DFT results

amorphous InZnO_x (In/Zn = 1/3), O atom (bonded to 4 Zn; 3.33 Å from the defect) at an O vacancy with one H 3.9 Å away (charge -1; as H on metal; the missing O was bonded to 1 In and 3 Zn; the metals nearest to the vacant site are Zn at 1.5 Å, Zn at 1.7 Å, Zn at 1.8 Å, Zn at 2.6 Å and Zn at 2.9 Å) by HSE06 on r²SCAN geometries (remark: such values missed their lab check; a learned potential made the glass; metals trap two of the electrons, and in HSE06 such forms are almost never as stable as charge +1) => ¹⁷O C_Q -1.83 MHz
amorphous InGaO_x (In/Ga = 1/1), O atom (bonded to 3 In at 2.05 to 2.22 Å), defect-free, quenched sample 6 by LAK on r²SCAN geometries (remark: such values missed their lab check; a learned potential made the glass) => ¹⁷O C_Q -3.54 MHz
amorphous InGaO_x (In/Ga = 1/2), O atom (bonded to 3 In at 2.08 to 2.15 Å), defect-free, quenched sample 3 by r²SCAN with semicore states (remark: such values missed their lab check; a learned potential made the glass) => ¹⁷O C_Q 5.01 MHz
non-crystalline In–Ga–Zn oxide with [In]:[Ga]:[Zn] = 3:2:1, O atom (bonded to 4 In at 2.11 to 2.40 Å), defect-free, quenched sample 7 by r²SCAN with semicore states (remark: such values missed their lab check; a learned potential made the glass) => ¹⁷O C_Q -2.79 MHz
amorphous InZnO_x (In/Zn = 5/1), O atom (bonded to 4 In; 2.84 Å from the defect) at an O vacancy (charge +2; the missing O was bonded to 4 In; nearest metals In at 1.8 Å, In at 2.4 Å, In at 2.9 Å, In at 3.0 Å and Zn at 3.2 Å) by LAK on r²SCAN geometries (remark: such values missed their lab check; a learned potential made the glass) => ¹⁷O C_Q -2.35 MHz
amorphous In-Zn oxide (In:Zn = 1:5), O atom (bonded to 4 Zn; 3.46 Å from the defect) at interstitial H (charge -1; as H on metal; nearest metals Zn at 1.7 Å, Zn at 1.7 Å, Zn at 1.9 Å, Zn at 3.1 Å and Zn at 3.2 Å) by LAK on r²SCAN geometries (remark: such values missed their lab check; a learned potential made the glass; usually not the lowest form at this charge; the sign means little, as η is near 1) => ¹⁷O C_Q -2.08 MHz
amorphous GaZnO_x (Ga/Zn = 5/1), O atom (bonded to 2 Ga and 1 Zn at 1.85 to 1.96 Å), defect-free, quenched sample 4 by r²SCAN with semicore states (remark: such values missed their lab check; a learned potential made the glass) => ¹⁷O C_Q -4.11 MHz
amorphous In-Ga-Zn oxide (In:Ga:Zn = 2:1:2), O atom (bonded to 1 In and 2 Ga; to 2 In and 2 Ga without the defect; 3.69 Å from the defect) at interstitial H (charge -1; as H on metal; nearest metals In at 1.8 Å, In at 2.2 Å, Ga at 2.7 Å, Zn at 2.8 Å and Ga at 2.9 Å) by r²SCAN (remark: such values missed their lab check; a learned potential made the glass; usually not the lowest form at this charge) => ¹⁷O C_Q 5.35 MHz, quadrupole asymmetry parameter η 0.50
amorphous GaZnO_x (Ga/Zn = 1/5), O atom (bonded to 2 Ga and 2 Zn; 3.45 Å from the defect) at interstitial H (charge -1; as H on metal; nearest metals Zn at 1.7 Å, Zn at 1.8 Å, Zn at 2.9 Å, Zn at 3.0 Å and Ga at 3.1 Å) by HSE06 on r²SCAN geometries (remark: such values missed their lab check; a learned potential made the glass; usually not the lowest form at this charge) => ¹⁷O C_Q 4.16 MHz
amorphous InGaO_x (In/Ga = 3/1), O atom (bonded to 3 In; 3.82 Å from the defect) at interstitial H (charge -1; as H on metal; nearest metals In at 1.8 Å, In at 1.9 Å, In at 3.0 Å, In at 3.1 Å and In at 3.1 Å) by r²SCAN (remark: such values missed their lab check; a learned potential made the glass; usually not the lowest form at this charge) => ¹⁷O C_Q 4.38 MHz, quadrupole asymmetry parameter η 0.18
non-crystalline In–Ga–Zn oxide with [In]:[Ga]:[Zn] = 2:1:3, O atom (bonded to 4 Zn; 3.07 Å from the defect) at an O vacancy holding two H (charge +2; as one H on metal and a hydroxyl; the missing O was bonded to 2 In and 2 Zn; nearest metals In at 2.1 Å, In at 2.2 Å, Zn at 2.6 Å, Zn at 3.1 Å and Zn at 3.2 Å) by LAK on r²SCAN geometries (remark: such values missed their lab check; a learned potential made the glass) => ¹⁷O C_Q 2.19 MHz
amorphous In-Ga oxide (In:Ga = 2:1), O atom (bonded to 3 In and 1 Ga; 3.21 Å from the defect) at an O vacancy (charge 0; the missing O was bonded to 2 In and 2 Ga; nearest metals In at 1.7 Å, Ga at 1.7 Å, In at 2.1 Å, Ga at 2.9 Å and Ga at 3.6 Å) by HSE06 on r²SCAN geometries (remark: such values missed their lab check; a learned potential made the glass; includes a lasting rearrangement of the glass) => ¹⁷O C_Q 3.01 MHz